[r²SCAN] Li2SiTe3 (Cmc2_1): r2SCAN gap without the coupling = 1.60 eV
[r²SCAN] SrRhSn3 (I4mm): wavelength (dip in reflectance) = 570 nm, reflectance (dip in reflectance) = 49 %
[r²SCAN] Ca3Tl5 (Cmcm): states at Fermi level with spin-orbit coupling = 0.40 per eV per atom
[r²SCAN] TiPt9In2 (P4/mmm): plasma frequency = 3.38 eV, rms Fermi velocity = 3.42 ×10⁵ m/s, resistivity times mean free path = 16.4 ×10⁻¹⁶ Ω m², lowest plasma frequency = 3.00 eV, highest plasma frequency = 3.55 eV, resistivity times mean free path along best axis = 14.9 ×10⁻¹⁶ Ω m²
[HSE06] KBi(NH3) (Cm): calculated band gap with spin-orbit coupling = 0.00 eV
[r²SCAN] Pd8AgSi2 (Immm): colour CIELAB (L*) = 83, colour CIELAB (a*) = 1, colour CIELAB (b*) = 5, colour CIELAB (C*) = 6
[r²SCAN] La8Ga2Ti2O19 (Pm): energy of formation = -3.4 eV/atom
[r²SCAN] Hg2Ta2O7 (Fd-3m): energy above hull = 0.0 meV/atom, cohesive energy = 5.49 eV/atom, density = 10.09 g/cm³, formation energy with spin-orbit coupling = -2.142 eV/atom
[r²SCAN] Ag2Au5Sb (Cmmm): mean Bader basin volume (Ag) = 15.8 Å³, mean Bader basin volume (Au) = 19.2 Å³, mean Bader basin volume (Sb) = 19.7 Å³
[r2SCAN+rVV10] C6H6Br2Cl2CuN4 (P21/c): other spins edge below the valence band top = 0.18 eV, other spins edge above the conduction band bottom = 2.76 eV
[r²SCAN] CaZn3Ga2 (C2/m): mean Bader charge (Ca) = 1.39 e, mean Bader charge (Zn) = -0.08 e, mean Bader charge (Ga) = -0.58 e
[r²SCAN] Ba2Pd6ZnIn (R-3): volume = 22 Å³/atom